Calculated properties

We ran PBEsol+SOC on Mn2NiAl3 (P4/mmm) and found that its density of states N(E) averaged over approximately E_F ± 0.2 eV is 0.497 states/eV per atom, its maximum local spin moment is 2.118 Bohr magnetons and its magnitude of the largest atomic orbital magnetic moment is 0.031 Bohr magnetons.
We ran TPSS on WC-type BRu (uniaxial strain ∥ [11-20]: -0.8%) and found that its density of states N(E) averaged over approximately E_F ± 0.2 eV is 0.273 states/eV per atom and its mean carrier speed at the Fermi energy is 6.672 10⁵ m/s.